Computed values

r²SCAN+rVV10 predicts that SnF4 (001) [I4/mmm] grown on InP (100) [F-43m] has a minimum atom–atom distance between film and substrate of 2.10 Å and an interface dipole Δ of 1.45 eV. r²SCAN+rVV10 predicts that ZrC (100) [Fm-3m] grown on Li2O (111) [Fm-3m] has a minimum atom–atom distance between film and substrate of 2.18 Å and an interface dipole Δ of 1.58 eV. r²SCAN+rVV10 gives CuMnAs (100) [P4/nmm] grown on SrZn2As2 (0001) [P-3m1] a minimum atom–atom distance between film and substrate of 2.53 Å and an interface dipole Δ of 0.169 eV. r²SCAN+rVV10 predicts that Al (100) [Fm-3m] grown on AlInP2 (001) [P-4m2] [zincblende (100)], fit 4 has a minimum atom–atom distance between film and substrate of 2.53 Å and an interface dipole Δ of 0.179 eV. r²SCAN+rVV10 gives Im-3m Ta(110) on I4/mmm Dy2O2Te(101) a minimum atom–atom distance between film and substrate of 2.15 Å and an interface dipole Δ of 3.43 eV. r²SCAN+rVV10 gives Fm-3m Pt(111) on P-3m1 Ge2As2Te5(0001) a minimum atom–atom distance between film and substrate of 2.54 Å and an interface dipole Δ of 1.32 eV. r²SCAN+rVV10 gives Al (110) [Fm-3m] grown on K2O (111) [Fm-3m] a minimum atom–atom distance between film and substrate of 3.54 Å and an interface dipole Δ of 2.04 eV. r²SCAN+rVV10 gives Pmmn Cu3Sn(001) on I-42d CuAlSe2(101) a minimum atom–atom distance between film and substrate of 2.37 Å and an interface dipole Δ of -0.156 eV.